DFT results

Task: estimate the DFT (PBEsol) result for Bi6O8ICl (I4/mmm).
Answer: mean electron effective mass 0.25 electron masses

Q: What does rev-vdW-DF2 give for Ga2Te2S3 (C2/m)?
A: The mean electron effective mass is 0.33 electron masses.

Q: What does r2SCAN meta-GGA give for ordered InP0.8As0.2 (I-4)?
A: The mean electron effective mass is 0.06 electron masses.

Task: estimate the r2SCAN meta-GGA result for Co4P4TeSe3 (Pc).
Answer: mean electron effective mass 1.40 electron masses

Q: What does HSE06 hybrid DFT give for In4PAs2Sb (I-42m)?
A: The mean electron effective mass is 0.03 electron masses.

Task: estimate the DFT (PBEsol) result for ordered InTe0.5S0.5 (Pmn21).
Answer: mean electron effective mass 0.18 electron masses

Q: What does mBJ give for Cs2Mg2Zn6As5P (Fmm2)?
A: The mean electron effective mass is 0.28 electron masses.

Task: estimate the rev-vdW-DF2 result for a sheet of Tl2O (R-3m) (2 layers).
Answer: mean electron effective mass 0.15 electron masses

Q: What does HSEsol give for CsLiMgS2 (I-4m2)?
A: The mean electron effective mass is 0.45 electron masses.

Q: What does rVV10 give for an atomically thin sheet of In5GaSe3S3 (Cm) (2-layer)?
A: The mean electron effective mass is 0.17 electron masses.

Q: What does DFT (PBEsol) give for Ga2Al2Te5Se (P1)?
A: The mean electron effective mass is 0.22 electron masses.

Q: What does DFT-LDA give for Cu2Bi2O2SSe (P4mm) (remark: doubtful: the gap is so narrow that the bands may be inverted)?
A: The mean electron effective mass is 0.15 electron masses.